DFT results

* LiGdGeO4 (Pnma): PBE+U lattice constant a 11.34 Å, lattice constant b 6.494 Å, lattice constant c 5.135 Å
* Mo3Nb3Al2C4 (No. 164), uniaxially strained by -1% along [11-20]: GGA-PBE lattice constant a 3.079 Å, lattice constant c 18.97 Å, density 7.174 g/cm³, mean distance to the nearest neighbour 2.257 Å, shortest distance from Al to its first shell of neighbours 2.801 Å, longest distance from Al to its first shell of neighbours 3.079 Å
* In2Ga3AlN6 (No. 6): PBE+D3 theoretical smallest direct gap 0.548 eV
* Bi2RuFeO6 (No. 146), uniaxially strained by +1.6% along [0001]: GGA-PBEsol density of states within about 0.2 eV of the Fermi level 0.651 states/eV per atom, spin polarisation near the Fermi level -2.80 %, largest spin moment on one atom 3.627 μB
* AuCu3Sn4 (P-6m2): GGA-PBE density of states within about 0.4 eV of the Fermi level 0.337 states/eV per atom
* Sb2SSeTe (No. 160), ε_biax = -0.75% in the (0001) plane: PBE+D3(BJ) (remark: doubtful) hole mass (harmonic mean over directions) 0.311 m_e
* Cd4SiS6 (No. 9), shear strain of +1.8% between the [010] and [100] directions: GGA-PBEsol theoretical smallest direct gap 1.417 eV; vs observed: unstrained Cd4SiS6 (monoclinic, Cc): band gap = 2.75 eV
* cubic Cs2NaFeF6 (Fm-3m): GGA-PBEsol magnetic moment 0.5 μB per atom